DFT results

According to ωB97X-D3(BJ), an intermediate in the gas-phase formation of Hf(CH3)F3 and In(CH3)2F from HfF4 and In(CH3)3 via ligand exchange (S = 0, new bonds formed and old bonds not yet broken) has an indium–fluorine distance for the bond that the reaction forms of 2.29 Å and a Mayer bond order for the indium–fluorine bond established in the course of the reaction of 0.17.